Computed values

Within MACE-MPA-0+D3(BJ) (machine-learned potential), CdLiNaO₂ [C2/m] is found to have an average volume per atom of 13.0 Å^3/atom.

La2Te3 [R-3c] was studied in MVS, where its hole effective mass (harmonic mean over directions) equals 0.730 mₑ.

HfZnNa₂SeS₃ [Cm] was studied in GGA-PBEsol, where its average volume per atom equals 25.5 Å^3/atom.

NiSiO3 [R-3] was studied in rigid-ion Morse (force field), where its average volume per atom equals 9.1 Å^3/atom.